DFT results

Formula & Space group & System & Method & Remark & Result \\
\hline
LaAlGe & No. 109 & under biaxial strain of +1.2% in the (001) plane & revPBE+D3(BJ) & doubtful & electronic density of states near the Fermi level (within about 0.2 eV) 0.201 states/eV per atom \\
hexagonal PdTe & - & - & DFT (LDA) & - & electronic density of states near the Fermi level (within about 0.2 eV) 0.465 states/eV per atom; ⟨v_F⟩ 6.069 10⁵ m/s \\
Ca2N & No. 166 & - & DFT (PBE) & - & electronic density of states near the Fermi level (within about 0.2 eV) 0.293 states/eV per atom; ⟨v_F⟩ 4.722 10⁵ m/s \\
hexagonal Ag2O & No. 164 & - & rSCAN & - & electronic density of states near the Fermi level (within about 0.2 eV) 0.608 states/eV per atom; ⟨v_F⟩ 3.762 10⁵ m/s \\
Zr2HfCN2 & No. 139 & using the Ti2HfCN2 cell parameters & DFT (LDA) & - & electronic density of states near the Fermi level (within about 0.2 eV) 0.232 states/eV per atom \\
MoRhCo2 & No. 123 & - & DFT (PBE) & - & electronic density of states near the Fermi level (within about 0.2 eV) 0.787 states/eV per atom; ⟨v_F⟩ 2.960 10⁵ m/s; degree of spin polarisation around E_F 1.77 %; maximum local spin moment 0.417 Bohr magnetons \\
AuPd2In & No. 164 & using the AuAg2In cell parameters & DFT (PBEsol) & - & electronic density of states near the Fermi level (within about 0.2 eV) 0.525 states/eV per atom \\
Y2C & No. 166 & - & DFT (PBEsol) & - & electronic density of states near the Fermi level (within about 0.2 eV) 0.932 states/eV per atom; ⟨v_F⟩ 2.285 10⁵ m/s; intraband plasma frequency ω_p (isotropic average) 2.591 eV; unscreened plasma energy in the basal plane 2.913 eV; free-carrier plasma energy in the c direction 1.779 eV; ρ_0λ averaged over transport directions 17.45 10⁻¹⁶ Ω m² \\